At the LDA level, trigonal Ge2Sb2S5 (P-3m1) shows an enthalpy of formation of -0.39 eV/atom.
According to MS2, tetragonal ordered Ge0.8Sn0.2 (I-4m2) has an enthalpy of formation of 0.04 eV/atom.
At the r²SCAN level, cubic PbZrO3 (Pm-3m) shows an enthalpy of formation of -2.71 eV/atom.
According to PBEsol+D3(BJ), rhombohedral AuAlAsBr (R3m) has an enthalpy of formation of -0.25 eV/atom.
At the GGA-PBEsol level, rhombohedral TiTaCo3Al3 intermetallic (R-3m) shows an enthalpy of formation of -0.26 eV/atom.
At the rev-vdW-DF2 level, orthorhombic Al2B2N3As (Pmm2) shows an enthalpy of formation of -0.37 eV/atom.
At the LDA level, tetragonal cobalt silver palladium silicide Co2AgPd2Si5 (P4mm) (remark: doubtful: it includes the strain energy of another functional's geometry) shows an enthalpy of formation of -0.26 eV/atom.
According to GGA-PBEsol, Nb2S5 (Pmm2) has an enthalpy of formation of -0.64 eV/atom.
According to MACE-MPA-0 (machine-learned potential), rhombohedral magnesium zinc oxide Mg4Zn3O7 (R-3m) (R-3m configuration, 14% heteroatomic pairs) has an enthalpy of formation of -2.23 eV/atom.
At the AM05 level, Ag3Au3Sn2 (Pm) (remark: doubtful: it includes the strain energy of another functional's geometry) shows an enthalpy of formation of -0.09 eV/atom.
According to PET-OMat-S (machine-learned potential), hexagonal cesium lanthanum hafnium selenide CsLaHf2Se6 (P-6m2) has an enthalpy of formation of -1.31 eV/atom.
At the GGA-PBEsol level, tetragonal barium niobium tin oxide Ba2NbSnO6 (P4/mmm) (remark: doubtful: it includes the strain energy of another functional's geometry) shows an enthalpy of formation of -2.69 eV/atom.
At the PET-MAD-S 1.6 (machine-learned potential) level, trigonal Ge2SbGaTe5 (P3m1) (remark: doubtful: it includes the strain energy of another functional's geometry) shows an enthalpy of formation of -0.11 eV/atom.
At the optB88-vdW level, monoclinic rhenium tungsten tantalum telluride Re2WTaTe8 (Pm) shows an enthalpy of formation of -0.05 eV/atom.
At the RPBE level, rhombohedral ordered CuCl0.5I0.5 (R-3m) shows an enthalpy of formation of -0.02 eV/atom.
At the SevenNet-l3i5 (machine-learned potential) level, tetragonal PbGeTi2O6 (P4/mmm) shows an enthalpy of formation of -2.12 eV/atom.
At the PET-OMat-S (machine-learned potential) level, trigonal ordered Cs0.5K0.5Br (P-3m1) shows an enthalpy of formation of -1.86 eV/atom.
At the MACE-MPA-0 (machine-learned potential) level, Sc2TiO5 (Cmc21) shows an enthalpy of formation of -3.54 eV/atom.
At the LDA level, monoclinic tantalum niobium vanadium oxide TaNbV2O10 (Pm) (remark: doubtful: it includes the strain energy of another functional's geometry) shows an enthalpy of formation of -2.83 eV/atom.
At the revPBE level, NbP (P63/mmc) shows an enthalpy of formation of -0.94 eV/atom.
According to GGA-PBEsol, monoclinic Ga6AsSb5 (Cm) has an enthalpy of formation of -0.13 eV/atom.
According to GGA-PBEsol, orthorhombic titanium tantalum niobium oxide TiTa2NbO8 (Cmmm) has an enthalpy of formation of -2.77 eV/atom.
At the LDA level, trigonal SnTa2CGe2 (P3m1) (remark: doubtful: it includes the strain energy of another functional's geometry) shows an enthalpy of formation of 0.38 eV/atom.
At the MACE-MPA-0+D3(BJ) (machine-learned potential) level, trigonal tin zirconium selenide Sn4ZrSe10 (P-3m1) shows an enthalpy of formation of -0.60 eV/atom.
According to GGA-PBEsol, trigonal Pb2CdS2Se (P-3m1) has an enthalpy of formation of -0.52 eV/atom.
According to rVV10, hexagonal tantalum molybdenum sulfide TaMoS4 (P-6m2) has an enthalpy of formation of -1.04 eV/atom.
According to GGA-PBE, monoclinic manganese iron phosphide Mn3FeP8 (P2/m) has an enthalpy of formation of -0.47 eV/atom.
At the MACE-MPA-0 (machine-learned potential) level, monoclinic tantalum niobium sulfide TaNbS5 (P2_1/m) (remark: doubtful: it relaxed to a cell whose proportions differ from the given one's by over 8%) shows an enthalpy of formation of -0.67 eV/atom.
At the GGA-PBE level, monoclinic PbSi5N8 (Pm) (remark: doubtful: it includes the strain energy of another functional's geometry) shows an enthalpy of formation of -0.57 eV/atom.
According to GGA-PBE, NaCuInGaO4 (P3m1) has an enthalpy of formation of -1.29 eV/atom.
According to MACE-MPA-0 (machine-learned potential), orthorhombic lithium copper oxide LiCu3O8 (Amm2) has an enthalpy of formation of -0.42 eV/atom.
According to GGA-PBEsol, tetragonal W4Ag intermetallic (I4/mmm) has an enthalpy of formation of 0.45 eV/atom.